Simulation summary

[HSE06] boron antimonide (BSb), 2D sheet, +2.4% biaxial strain in its plane: ionisation energy = 4.8 eV
[PBE] AsSbSeTe2, 2D sheet: ionisation energy = 4.6 eV
[PBE] boron nitride (BN), 2D sheet: ionisation energy = 5.9 eV
[PBEsol] Bi2SeTe2, 2D sheet (remark: doubtful): ionisation energy = 5.9 eV
[PBE+SOC] molybdic anhydride (MoO3), 2D sheet, -1.5% biaxial strain in its plane: ionisation energy = 8.1 eV
[PBEsol] ordered Mg0.5Cd0.5Cl2, 2D sheet, +1% uniaxial strain in its plane, at right angles to a shortest lattice vector: ionisation energy = 7.8 eV
[PBE] ordered W0.5Mo0.5O3, 2D sheet, +0.75% biaxial strain in its plane (remark: doubtful): ionisation energy = 8.2 eV
[PBE] GaN, sheet: ionisation energy = 5.3 eV